monoclinic ScInS3 (P21/m, monoclinic), free-standing 2D crystal, 1 layer thick by rVV10 → ionization energy 6.58 eV
tetragonal Mg5Sc3(100) surface (I4/mmm, tetragonal), 12.6 Å thick film by MACE-MPA-0 (machine-learned potential) → surface energy 0.92 J/m²
tetragonal Cs2NaFeBr6 (I4/mmm, tetragonal), Na_{i}^{0} center, 30 atoms/cell by DD-RSH-CAM (remark: not the ground state) → calculated gap between filled and empty levels 3.362 eV, net spin moment of the cell 14 μB, largest spin moment on one atom 4.390 μB
rhombohedral BiInO3 (R3c, rhombohedral) by optB86b-vdW → calculated widest gap near the Fermi level 3.151 eV, calculated gap between filled and empty levels 3.151 eV